Simulation summary

Within DD-r2SCAN, an O$_{i}$ center in monoclinic HfO$_2$ (net spin 0 μB at charge 0 and 1 μB at charge -1) (remark: a lower electronic state was found; one charge is never the lowest (negative U); one vibration describes it poorly; the host also self-traps holes; from an extrapolated curve; such barriers missed their lab check, and real ones can be far lower) is found to have a Marcus hole-capture barrier, q = -1 of 0.01 eV.